Simulation summary

HSE predicts that a neutral Li(i) center in Rb2ZnGe in Cmcm (supercell size: 32 atoms) (remark: doubtful: the moment doesn't fit the electron count, so bands are partly filled on this k-mesh) has a computed largest eigenvalue gap in the neighborhood of the Fermi level of 0.379 eV, a computed occupied-unoccupied gap of 0.000 eV, a total magnetic moment per cell of 0.750 Bohr magnetons and a largest atomic spin magnetic moment of 0.043 Bohr magnetons.
OFR2 gives a Si(Al) center in TiAuAl in I4mm (1/9 substitution) (remark: doubtful: it includes the strain energy of another functional's geometry) a substitutional energy of 0.4 eV.
GGA-PBEsol gives a neutral Au(Mg) center in MgAu2O4 in C2/c (supercell size: 28 atoms) (remark: doubtful: it relaxed to a cell whose proportions differ from the given one's by over 8%) a total magnetic moment per cell of 0.999 Bohr magnetons and a largest atomic spin magnetic moment of 0.395 Bohr magnetons.
SCAN+rVV10 predicts that ordered In0.25Al0.75As0.125P0.125Sb0.75 in Cm has an orientationally averaged effective hole mass (harmonic average) of 0.134 m₀.
HSE gives Mg2CuAs2O8 in P-1 an a-axis length of 5.076 Å, a lattice parameter b of 5.363 Å, a unit-cell edge length c of 6.640 Å, a crystallographic density D_x of 4.115 g/cm3, an average nearest-neighbor distance of 1.743 Å and a closest atom–atom distance of 1.654 Å.
MS1 gives ordered W1.5Mo1.5Al in Pmm2 a ΔH_f of -0.2 eV atom⁻¹.
r²SCAN predicts that the (100) face of Ta2NbGa2 in P4/mbm (13.7 Å thin film) has an E_surf of 2.9 J/m2.
HSE12s gives the (001) face of Ru2ZnO6 in P42/mnm (9.1 Å thin film) (remark: doubtful) a computed direct gap E_g,dir of 0.334 eV.
revPBE0 gives ilmenite-type ZnGeO3 a computed largest eigenvalue gap in the neighborhood of the Fermi level of 5.101 eV and a computed occupied-unoccupied gap of 5.101 eV.
HSE06+D3 predicts that CuC4N2H4Cl2 in C2/m has a computed electronic band gap of 2.9 eV.
vdW-DF2 predicts that HfRu2FeC in C2/m has an electronic DOS in a window of about ±0.4 eV centered on the Fermi energy of 0.495 states/eV per atom.
PET-MAD-S 1.6 (machine-learned potential) gives Ti2Rh8ZnIn3Ga2 in I4/mmm a G_Hill of 38.07 GPa, a Young's modulus (Voigt–Reuss–Hill average) of 106.5 GPa, a highest Γ-point phonon frequency of the simulation cell of 253.6 1/cm, a TiRh4Zn2Ga–TiRh4In2Ga mixing energy (P4/mmm endmembers as reference) of -1.660 meV atom⁻¹ and a ν (Hill average) of 0.399.